Computed values

Crystal, Space group, System, Method, Remark, Result
indium gallium zinc oxide, R3m, "Ta(Ga) defect, ordered structure, charge state +2, phonon-carrier scattering neglected, directionally averaged", PBEsol (partly with r2SCAN force constants) + T-matrix and Boltzmann transport, "the same calculation in r2SCAN missed its lab check on dopants that give free carriers; the defect's scattering is probably a little low; the real, disordered material conducts heat much less well", "lattice thermal conductivity κL (300 K, 1e17 defects/cm³) 23.2 W/mK; κL at 300 K with 1 × 10¹⁸ defects/cm³ 23.2 W/mK; phonon contribution to the thermal conductivity at 300 K with 1 × 10¹⁹ defects per cm³ 22.6 W/mK; phononic thermal conductivity at 300 K with 1 × 10²⁰ defects per cubic centimeter 18.8 W/mK; phononic thermal conductivity at 300 K with 1 × 10²¹ defects per cubic centimetre 10.4 W/mK"
an N vacancy near the interface of Si3N4 on the polar faces of Al0.25Ga0.75N, -, "4.0 Å into the amorphous Si3N4 from interface 2, the N face, (000-1), of Al0.25Ga0.75N against Si3N4, at a site bonded to 3 Si, Fermi level at the VBM of Al0.25Ga0.75N, against N2 molecules", DFT-HSE06, one site in one model; not checked against measurements, "ΔEf, charge state +2 -2.53 eV; ΔEf, charge state +1 -1.08 eV; ΔEf, charge state 0 2.85 eV"
isolated neutral Cu–Pb atom pair, -, "lowest electronic state found, relative to the separated-atom limit", scalar-relativistic LDA, not checked against measurements, interaction energy ΔE_int at 0.8 Å 504.5 eV; interaction energy ΔE_int at 0.9 Å 311.1 eV
the reaction CH3C(CH2)N* → CH3C(CH)N* + H* on Mo(110), -, -, harmonic transition-state theory on rev-vdW-DF2, this method missed its lab check on barriers, "log10(kf/s⁻¹) at 200 °C 9.5; log10(kf/s⁻¹) at 300 °C 10.2; log10(kf/s⁻¹) at 400 °C 10.6; log10 of the reverse rate constant in s⁻¹ at 300 °C, per site at unit coverages 5.5"
surface reaction CH3O_ads → HCHO_ads + H_ads on single-crystal Rh(211), -, -, rev-vdW-DF2, this method missed its lab check, activation energy from the adsorbed reactant 0.63 eV
"bare, unpassivated (110) NiAl", -, "Cl atom (in CH3Cl2Si; bonded to Si; one of 2 alike) of reacted SiMeCl3 (split into CH3Cl2Si (on Ni) and Cl (on Al and Ni)), adsorbed at a surface density of 1.08 × 10¹⁴ per cm²", RPBE ΔSCF on r2SCAN+rVV10 geometries, not checked against measurements; other products may be lower, "core-level Cl 2p3/2 binding-energy shift (relative to Cl bonded to Si in gaseous SiMeCl3, after adding the adsorbate-free surface's work function) -2.39 eV"
As_Si substitutional defect at the coincidence-site interface of B20-type CoSi(001) and Ti-terminated TiN(111), -, "Γ = 1/1.15 atoms/nm², 6:15 interface supercell, twisted by 0°, TiN lattice strained 1.5% and -2.4%", DFT-PBEsol, "the same calculation in r2SCAN missed its lab check; an idealized interface, with no sites tried inside the TiN; the interface was relaxed in a higher electronic state; the conductor would break within itself first", "Δ(2γ_int) per solute atom in the Rice-Wang model, solute on the CoSi fracture surface (negative = embrittling) -0.74 eV"
perovskite polymorph of NaTaO3, -, "(001)-oriented film under +1% biaxial strain, space group P21/m, pseudocubic axes with a ≤ b, single domain, 0 K, constant strain", DFT (LDA), the same calculation in r2SCAN+rVV10 missed its lab check; the soft mode is very sensitive to the pseudopotentials, ΔD/(ε0 ΔE) normal to the film between E = ±1 MV/cm 84.3; induced out-of-plane polarisation at a field of 1 MV/cm 7.38 μC/cm²; stored energy density at an out-of-plane field of 1 MV/cm 3.60 J/cm³
amorphous InGaZnO_x (In/Ga/Zn molar ratio 5/1/6), -, "Zn atom (bonded to 5 O; 4.00 Å from the defect) at an O vacancy (charge +2; the missing O was bonded to 1 In and 3 Zn; nearest metals Zn at 2.0 Å, In at 2.3 Å, Zn at 2.4 Å, Zn at 2.5 Å and In at 3.6 Å)", DFT-r2SCAN, "not checked against measurements; a learned potential made the glass; without the cell's charged background, about 0.2 eV higher per unit of positive charge; with the core hole its sign may differ", Zn 1s BE shift (initial state only) vs. mean Zn BE of the defect-free film 0.07 eV; initial-state zinc 1s core-electron binding energy minus that of the same atom without the defect 0.26 eV
"interstitial metal atom, Ru, in a-SiN:H with hydrogen concentration of 20 at.%", -, "defect charge +2, energetically preferred site of each cell, arithmetic mean over cells", DFT-r2SCAN, this method missed its lab check; the glass is a bond-switching model, "d_min(Ru–X), X = any neighbouring atom 1.71 Å"
gas-phase reaction MoCl4(OiPr) → MoCl4 + OiPr, -, -, ωB97M-V//PBE0-D3(BJ), "not checked against measurements; unsure, as CCSD(T) disagrees", DH_298 (bond dissociation enthalpy) 225.8 kJ/mol; G(products) − G(reactants) at 298 K and 1 bar 174 kJ/mol; G(products) − G(reactants) at 500 K and 1 bar 138 kJ/mol; G(products) − G(reactants) at 700 K and 1 bar 102 kJ/mol
gas-phase dissociative electron attachment e⁻ + Bi(vinyl)3 → Bi(vinyl)2 + C2H3⁻, -, -, CCSD(T)//ωB97X-D3(BJ), not checked against measurements, thermochemical threshold at 0 K 1.74 eV
α-AlF3(01-12) with a single AlF3 ad-unit, -, "added Al atom (originally bonded to 5 F) carrying 2 HCOO (the surface has 2 F fewer), periodic surface cell, 1.92 nm² in area", r2SCAN+rVV10, -, Al Bader charge 2.63 e; total Bader charge of the ligands -1.70 e; distance the Al atom is displaced outwards 0.57 Å; minimum bond length of the Al atom to the surface 1.82 Å; no. of Al-surface bonds left 2
amorphous SiO2 with 4.1 OH per nm², -, "CF3C2H4SH adsorbed, 1.45 nm² cell", transition-state theory on HSE06-D3(BJ)//r2SCAN+rVV10, not checked against measurements; one patch of a glass that a learned potential made; the slab has a lower form, kB T² d ln k_des/dT for molecular desorption at 250 °C 0.65 eV; log10 of the first-order rate constant for molecular desorption in s⁻¹ at 150 °C 9.6; log10 of the first-order rate constant for molecular desorption in s⁻¹ at 250 °C 11.1; log10 of the first-order rate constant for molecular desorption in s⁻¹ at 350 °C 12.1; log10 of the first-order rate constant for molecular desorption in s⁻¹ at 450 °C 12.8
W, Im-3m, "in shear on (112) along [-1-11], other stresses relaxed", DFT-r2SCAN, -, change in volume when sheared to 1.4% strain 0.0 %; change in volume when sheared to 3.5% strain 0.0 %; change in volume when sheared to 7% strain 0.2 %; change in volume when sheared to 10.5% strain 0.4 %; change in volume when sheared to 14% strain 0.7 %; change in volume when sheared to 17.5% strain 1.1 %
"Mg/Zr co-doped zinc-blende GaN (4.17% Mg and 4.17% Zr, as fractions of cation sites)", -, "0 GPa, Ga44Mg2Zr2N48 quasirandom supercell, single configuration", HSE06 on r2SCAN+rVV10 geometries, not checked against measurements, "VBM relative to wurtzite, aligned at the anions 0.23 eV; conduction band minimum relative to that of the wurtzite phase, anion-aligned -0.20 eV"